{"compound": "Cu4ZnCdGe2S2Se6", "space_group": "Cm, #8", "method": "r2SCAN meta-GGA", "computed band gap [eV]": 0.24}
{"compound": "ZnMg5Se4Te2", "space_group": "P3m1", "method": "HSE06 hybrid DFT", "computed band gap [eV]": 1.78}
{"compound": "NaTaF6", "space_group": "Fm-3m, #225", "method": "DFT-LDA", "computed band gap [eV]": 6.44}
{"compound": "Hg3SeTe2", "space_group": "I-4m2", "system": "at 6 GPa", "method": "WC", "computed band gap [eV]": 0.00}